DFT results

formula  space group  system  method  result
ZrFe15Pt40  P1  (010) surface plane  DFT-r2SCAN  surface energy 2.08 J/m²
MgSnF4  C2  -  HSE06+D3  volume 13.9 Å³ per atom
ScMnPt2  P4/mmm  neutral Vac_Mn defect, μ_Mn at the Mn-rich limit  DFT-r2SCAN  formation energy 1.44 eV
Ni3Pt4Al  I4/mmm  (110) surface plane, slab: large  DFT-r2SCAN  adsorption energy of H2O by r2SCAN -0.78 eV; adsorption energy of NH3 by r2SCAN -1.29 eV; adsorption energy of H2O less that of NH3 by r2SCAN 0.51 eV